First-principles data

DFT-r2SCAN run on SrPt2Zn2 in I4/mmm finished: unscreened Drude plasma energy = 4.25 eV, lowest of the three principal unscreened plasma energies = 2.27 eV, energy of the lowest-lying plasmon = 11.30 eV, localized surface plasmon resonance quality factor −ε1/ε2 at 633 nm = 0.39, solar absorptance αs (opaque) = 37 %, visible light transmittance of a 10 nm film = 26 %
DFT-r2SCAN run on Mg2Cu2Si in C2/c finished: unscreened Drude plasma energy = 4.77 eV, lowest of the three principal unscreened plasma energies = 4.50 eV, energy of the lowest-lying plasmon = 14.31 eV, localized surface plasmon resonance quality factor −ε1/ε2 at 633 nm = 0.19, solar absorptance αs (opaque) = 34 %, visible light transmittance of a 10 nm film = 17 %
DFT-r2SCAN run on In3Sn in Fm-3m finished: unscreened Drude plasma energy = 9.75 eV, energy of the lowest-lying plasmon = 11.55 eV, localized surface plasmon resonance quality factor −ε1/ε2 at 633 nm = 2.1, solar absorptance αs (opaque) = 12 %, visible light transmittance of a 10 nm film = 12 %, mean ε2 over 800–2500 nm (interband only, no Drude term) = 44
DFT-r2SCAN run on Ni3Zn2In in P4/mmm finished: unscreened Drude plasma energy = 5.79 eV, lowest of the three principal unscreened plasma energies = 5.70 eV, energy of the lowest-lying plasmon = 13.33 eV, localized surface plasmon resonance quality factor −ε1/ε2 at 633 nm = 0.59, solar absorptance αs (opaque) = 40 %, visible light transmittance of a 10 nm film = 43 %
DFT-r2SCAN run on EuBe13 in Fm-3c finished: unscreened Drude plasma energy = 2.91 eV, energy of the lowest-lying plasmon = 16.85 eV, localized surface plasmon resonance quality factor −ε1/ε2 at 633 nm = 0.01, solar absorptance αs (opaque) = 45 %, visible light transmittance of a 10 nm film = 28 %, mean ε2 over 800–2500 nm (interband only, no Drude term) = 34
r2SCAN+rVV10 run on AsTe in I4/mmm finished: unscreened Drude plasma energy = 7.90 eV, lowest of the three principal unscreened plasma energies = 7.62 eV, energy of the lowest-lying plasmon = 17.84 eV, localized surface plasmon resonance quality factor −ε1/ε2 at 633 nm = 2.1, solar absorptance αs (opaque) = 18 %, visible light transmittance of a 10 nm film = 23 %
DFT-r2SCAN run on LaPdZn2Al in Imm2 finished: unscreened Drude plasma energy = 5.13 eV, lowest of the three principal unscreened plasma energies = 4.17 eV, energy of the lowest-lying plasmon = 12.50 eV, localized surface plasmon resonance quality factor −ε1/ε2 at 633 nm = 0.58, solar absorptance αs (opaque) = 32 %, visible light transmittance of a 10 nm film = 31 %
DFT-r2SCAN run on BaMgPd2Ga2 in P-3m1 finished: unscreened Drude plasma energy = 4.84 eV, lowest of the three principal unscreened plasma energies = 1.96 eV, energy of the lowest-lying plasmon = 11.06 eV, localized surface plasmon resonance quality factor −ε1/ε2 at 633 nm = 0.22, solar absorptance αs (opaque) = 38 %, visible light transmittance of a 10 nm film = 32 %
DFT-r2SCAN run on V2CrFe in P4/mmm finished: unscreened Drude plasma energy = 4.32 eV, lowest of the three principal unscreened plasma energies = 4.20 eV, energy of the lowest-lying plasmon = 16.15 eV, solar absorptance αs (opaque) = 43 %, visible light transmittance of a 10 nm film = 16 %, width of the hyperbolic region = 0.00 eV
DFT-r2SCAN run on Ni2Zn3 in R-3m finished: unscreened Drude plasma energy = 5.55 eV, lowest of the three principal unscreened plasma energies = 4.42 eV, energy of the lowest-lying plasmon = 13.65 eV, localized surface plasmon resonance quality factor −ε1/ε2 at 633 nm = 0.30, solar absorptance αs (opaque) = 39 %, visible light transmittance of a 10 nm film = 34 %
DFT-r2SCAN run on Y2PtAuAl4 in Amm2 finished: unscreened Drude plasma energy = 3.51 eV, lowest of the three principal unscreened plasma energies = 2.42 eV, energy of the lowest-lying plasmon = 15.08 eV, solar absorptance αs (opaque) = 46 %, visible light transmittance of a 10 nm film = 20 %, width of the hyperbolic region = 0.00 eV
DFT-r2SCAN run on MoRhPd2 in R3m finished: unscreened Drude plasma energy = 6.61 eV, lowest of the three principal unscreened plasma energies = 4.44 eV, energy of the lowest-lying plasmon = 9.49 eV, localized surface plasmon resonance quality factor −ε1/ε2 at 633 nm = 0.47, solar absorptance αs (opaque) = 25 %, visible light transmittance of a 10 nm film = 12 %
DFT-r2SCAN run on ZrTa4Mo5 in P4/mmm finished: unscreened Drude plasma energy = 6.88 eV, lowest of the three principal unscreened plasma energies = 5.70 eV, energy of the lowest-lying plasmon = 14.63 eV, localized surface plasmon resonance quality factor −ε1/ε2 at 633 nm = 0.19, solar absorptance αs (opaque) = 33 %, visible light transmittance of a 10 nm film = 26 %
r2SCAN+rVV10 run on In7Sn2Bi3 in P2/m finished: unscreened Drude plasma energy = 6.02 eV, lowest of the three principal unscreened plasma energies = 5.55 eV, energy of the lowest-lying plasmon = 11.90 eV, localized surface plasmon resonance quality factor −ε1/ε2 at 633 nm = 1.2, solar absorptance αs (opaque) = 17 %, visible light transmittance of a 10 nm film = 11 %
DFT-r2SCAN run on RhPd2PtSn2 in Pmc2_1 finished: unscreened Drude plasma energy = 3.01 eV, lowest of the three principal unscreened plasma energies = 2.47 eV, energy of the lowest-lying plasmon = 16.72 eV, localized surface plasmon resonance quality factor −ε1/ε2 at 633 nm = 0.23, solar absorptance αs (opaque) = 40 %, visible light transmittance of a 10 nm film = 27 %
DFT-r2SCAN run on ZrTi3N in Pm-3m finished: unscreened Drude plasma energy = 4.08 eV, energy of the lowest-lying plasmon = 12.95 eV, solar absorptance αs (opaque) = 41 %, visible light transmittance of a 10 nm film = 20 %, mean ε2 over 800–2500 nm (interband only, no Drude term) = 36
DFT-r2SCAN run on Sr2PdAl2 in C2/c finished: unscreened Drude plasma energy = 2.66 eV, lowest of the three principal unscreened plasma energies = 2.13 eV, energy of the lowest-lying plasmon = 10.61 eV, localized surface plasmon resonance quality factor −ε1/ε2 at 633 nm = 0.25, solar absorptance αs (opaque) = 43 %, visible light transmittance of a 10 nm film = 33 %
DFT-r2SCAN run on ZrPd2Cu in Pmmn finished: unscreened Drude plasma energy = 4.80 eV, lowest of the three principal unscreened plasma energies = 3.70 eV, energy of the lowest-lying plasmon = 11.08 eV, solar absorptance αs (opaque) = 46 %, visible light transmittance of a 10 nm film = 21 %, width of the hyperbolic region = 0.00 eV
DFT-r2SCAN run on BaAlV2O8 in P-3m1 finished: unscreened Drude plasma energy = 1.09 eV, lowest of the three principal unscreened plasma energies = 0.62 eV, energy of the lowest-lying plasmon = 1.02 eV, optical transparency window width ΔE above the plasmon = 3.02 eV, solar absorptance αs (opaque) = 85 %, visible light transmittance of a 10 nm film = 96 %
DFT-r2SCAN run on NiRhAl2 in P4/mmm finished: unscreened Drude plasma energy = 5.38 eV, lowest of the three principal unscreened plasma energies = 5.13 eV, energy of the lowest-lying plasmon = 20.31 eV, localized surface plasmon resonance quality factor −ε1/ε2 at 633 nm = 0.20, solar absorptance αs (opaque) = 41 %, visible light transmittance of a 10 nm film = 38 %
DFT-r2SCAN run on V8Os in I4/mmm finished: unscreened Drude plasma energy = 5.74 eV, lowest of the three principal unscreened plasma energies = 5.06 eV, energy of the lowest-lying plasmon = 10.99 eV, solar absorptance αs (opaque) = 38 %, visible light transmittance of a 10 nm film = 16 %, width of the hyperbolic region = 0.00 eV
DFT-r2SCAN run on BaCu2 in P6/mmm finished: unscreened Drude plasma energy = 4.12 eV, lowest of the three principal unscreened plasma energies = 3.56 eV, energy of the lowest-lying plasmon = 6.60 eV, localized surface plasmon resonance quality factor −ε1/ε2 at 633 nm = 0.35, solar absorptance αs (opaque) = 45 %, visible light transmittance of a 10 nm film = 36 %
DFT-r2SCAN run on IrSn2 in Fm-3m finished: unscreened Drude plasma energy = 6.00 eV, energy of the lowest-lying plasmon = 16.45 eV, localized surface plasmon resonance quality factor −ε1/ε2 at 633 nm = 0.22, solar absorptance αs (opaque) = 41 %, visible light transmittance of a 10 nm film = 37 %, mean ε2 over 800–2500 nm (interband only, no Drude term) = 22
DFT-r2SCAN run on LuGa in Cmcm finished: unscreened Drude plasma energy = 3.76 eV, lowest of the three principal unscreened plasma energies = 3.14 eV, energy of the lowest-lying plasmon = 14.19 eV, solar absorptance αs (opaque) = 48 %, visible light transmittance of a 10 nm film = 31 %, width of the hyperbolic region = 0.00 eV